Simulation summary

amorphous Ga-Zn-O with Ga:Zn = 2:1, Ga atom (bonded to 4 O; 2.27 Å from the defect) at an O vacancy with one H 2.5 Å away (charge -1; as H on metal; the missing O was bonded to 2 Ga and 2 Zn; the metals nearest to the vacant site are Zn at 1.6 Å, Ga at 2.1 Å, Ga at 2.2 Å, Zn at 2.4 Å and Ga at 3.6 Å) / r²SCAN (remark: such values missed their lab check; a learned potential made the glass; metals trap two of the electrons; the sign means little, as η is near 1) / quadrupole interaction constant C_Q of the ⁷¹Ga nucleus: 10.8 MHz / EFG asymmetry parameter η: 0.97
amorphous Ga-Zn-O with Ga:Zn = 5:1, Ga atom (bonded to 4 O at 1.82 to 1.86 Å), defect-free, melt-quenched sample 7 / LAK on r2SCAN geometries (remark: such values missed their lab check; a learned potential made the glass) / quadrupole interaction constant C_Q of the ⁷¹Ga nucleus: -9.4 MHz
amorphous In-Ga-O with In:Ga = 1:2, Ga atom (bonded to 4 O; 3.50 Å from the defect) (the higher in coupling of 2 such) at an O vacancy holding two H (charge +2; as one H on metal and a hydroxyl; the missing O was bonded to 2 In and 1 Ga; nearest metals Ga at 1.9 Å, In at 2.7 Å, Ga at 3.0 Å, Ga at 3.2 Å and In at 3.4 Å) / LAK on r2SCAN geometries (remark: such values missed their lab check; a learned potential made the glass) / quadrupole interaction constant C_Q of the ⁷¹Ga nucleus: 18.0 MHz
amorphous mixed oxide of indium, gallium and zinc in the atomic proportions 2:3:1, Ga atom (bonded to 4 O; 3.87 Å from the defect) at an O vacancy holding two H (charge 0; as two H on metals; the missing O was bonded to 1 In and 2 Ga; nearest metals In at 1.9 Å, Ga at 2.0 Å, Ga at 2.5 Å, Ga at 3.2 Å and Ga at 3.6 Å) / r²SCAN (remark: such values missed their lab check; a learned potential made the glass; includes a lasting rearrangement of the glass) / quadrupole interaction constant C_Q of the ⁷¹Ga nucleus: 11.0 MHz / EFG asymmetry parameter η: 0.76